Computed values

1. ordered Hg0.6Zn0.4Te(100) surface [Imm2], 6.7 Å film: r2SCAN+D4 (remark: doubtful: it includes the strain energy of another functional's geometry) γ_surf 0.3 J m-2
2. pyroxene CaZnGe2O6(001) surface, 5.2 Å film: PBEsol γ_surf 0.9 J m-2
3. MgAu2AgAl2 intermetallic [P-3m1], (11-20) surface, 9.0 Å film: HSE06 (remark: doubtful: it includes the strain energy of another functional's geometry) γ_surf 0.9 J m-2
4. Ti5In2Bi [I4/mmm], (100) surface, 4.2 Å film: PBEsol γ_surf 1.4 J m-2
5. V3Mo2Ru intermetallic [Cmmm], (010) surface, 6.4 Å film: r2SCAN γ_surf 3.0 J m-2
6. Ru3Co2Ni2 intermetallic [Cm], (010) surface, 6.4 Å film: MACE-MPA-0 (machine-learned potential) γ_surf 2.6 J m-2
7. PtPd5 intermetallic [P-6m2], (11-20) surface, 6.8 Å film: r2SCAN+SOC (remark: doubtful: it includes the strain energy of another functional's geometry) γ_surf 1.8 J m-2
8. PdNiGeSi(100) surface [Pmn2_1], 10.0 Å film: r2SCAN γ_surf 1.4 J m-2
9. TiNbAl [P63/mmc], (10-10) surface, 7.9 Å film: MACE-MPA-0 (machine-learned potential) γ_surf 2.0 J m-2
10. brookite titanium(IV) oxide(010) surface, 13.8 Å film: r2SCAN γ_surf 1.2 J m-2 [experiment: TiO2 (brookite, Pbca): mean surface energy 1 J/m² (calorimetry)]
11. In2AlPAs2(10-10) surface [P-3m1], 10.0 Å film: PBEsol γ_surf 0.7 J m-2
12. zirconium titanium telluride ZrTiTe3 [P2_1/m], (010) surface, 3.8 Å film: vdW-DF3-opt2 (remark: doubtful: it includes the strain energy of another functional's geometry) γ_surf 0.7 J m-2